Computed values

r2SCAN+rVV10 gives C17H14S [P-1] an electron density of states mass of 3.6 m_e, an effective density of conduction states at 300 K of 1.7e+20 per cm³, a distance to the next conduction band of 0.01 eV, a hole mass of 3.0 m_e, a hole density of states mass of 3.0 m_e and an effective density of valence states at 300 K of 1.3e+20 per cm³.
r²SCAN gives NaO6Pb2Pu [R3] an electron density of states mass of 16 m_e, an effective density of conduction states at 300 K of 1.7e+21 per cm³, a distance to the next conduction band of its spin of 0.00 eV, a distance to the conduction bottom of the other spin of 0.17 eV, a hole mass of 1.2 m_e and a hole density of states mass of 2.1 m_e.
r²SCAN gives Rb3CePu2O9 [Cm] an electron density of states mass of 7.7 m_e, an effective density of conduction states at 300 K of 5.4e+20 per cm³, a distance to the next conduction band of its spin of 0.16 eV, a distance to the conduction bottom of the other spin of 0.55 eV, a hole mass of 5.8 m_e and a hole density of states mass of 7.8 m_e.
r2SCAN+rVV10 predicts that AgCl6K3Mg [R-3m] has an electron density of states mass of 0.46 m_e, an effective density of conduction states at 300 K of 7.9e+18 per cm³, a distance to the next conduction band of 2.13 eV, a hole mass of 10 m_e, a hole density of states mass of 24 m_e and an effective density of valence states at 300 K of 2.9e+21 per cm³.
r2SCAN+U predicts that AgCaCrF6 [P-31c] has an electron density of states mass of 3.1 m_e, an effective density of conduction states at 300 K of 1.4e+20 per cm³, a distance to the next conduction band of its spin of 0.14 eV, a distance to the conduction bottom of the other spin of 0.28 eV, a hole mass of 7.0 m_e and a hole density of states mass of 10 m_e.
r2SCAN+rVV10 gives BiCaCl6Li [P-31c] an electron density of states mass of 4.0 m_e, an effective density of conduction states at 300 K of 2e+20 per cm³, a distance to the next conduction band of 0.00 eV, a hole mass of 7.8 m_e, a hole density of states mass of 15 m_e and an effective density of valence states at 300 K of 1.5e+21 per cm³.
r2SCAN+U predicts that Cr2F8MnZn [C2/m] has an electron density of states mass of 0.46 m_e, an effective density of conduction states at 300 K of 7.9e+18 per cm³, a distance to the next conduction band of its spin of 0.40 eV, a distance to the conduction bottom of the other spin of 0.02 eV, a hole mass of 46 m_e and a hole density of states mass of 26 m_e.
r2SCAN+rVV10 gives Ba2Se4Zr [I4/mmm] an electron density of states mass of 0.84 m_e, an effective density of conduction states at 300 K of 1.9e+19 per cm³, a distance to the next conduction band of 0.87 eV, a hole mass of 0.82 m_e, a hole density of states mass of 1.9 m_e and an effective density of valence states at 300 K of 6.4e+19 per cm³.